## Y₃Ir₂AgIn₃ (space group P6̄2m, #189)
GGA-PBEsol results
electronic density of states near the Fermi level (within about 0.2 eV): 0.642 states/eV per atom

## SrPdNiSi5 (space group Imm2)
GGA-PBEsol results
electronic density of states near the Fermi level (within about 0.2 eV): 0.273 states/eV per atom

## YbNi₂As₂ (space group I4/mmm, #139)
GGA-PBEsol results
remark: doubtful: the average over energy may be far from the value at the Fermi level itself, and can even change the other way
electronic density of states near the Fermi level (within about 0.2 eV): 0.955 states/eV per atom

## VPd₆In (space group P4/mmm, #123), at 2.5 GPa
TM results
electronic density of states near the Fermi level (within about 0.2 eV): 0.600 states/eV per atom
DOS spin polarization near EF: 41.63 %
largest on-site spin moment: 0.902 μB

## RuNiAl₂ (space group P4/mmm, #123)
GAM results
electronic density of states near the Fermi level (within about 0.2 eV): 0.379 states/eV per atom
mean Fermi speed: 4.974 10⁵ m/s
G_Hill: 114.4 GPa
Hill-averaged Young's modulus: 281.0 GPa
single-crystal elastic constant C11: 279.7 GPa
single-crystal elastic constant C12: 125.8 GPa

## Ir₇Sb (space group Fm3̄m, #225)
LDA (VWN) results
electronic density of states near the Fermi level (within about 0.2 eV): 0.785 states/eV per atom

## BaCu₂O₃ (space group Cmmm, #65), +1% biaxial strain in the (001) plane, other dimensions held
GGA-PBEsol results
electronic density of states near the Fermi level (within about 0.2 eV): 0.311 states/eV per atom
strain energy: 2.594 meV/atom
average in-plane stress (σxx + σyy)/2 (tensile > 0): 3.452 GPa

## TiNb₃CN₃ (space group P3m1, #156)
DFT-LDA results
electronic density of states near the Fermi level (within about 0.2 eV): 0.441 states/eV per atom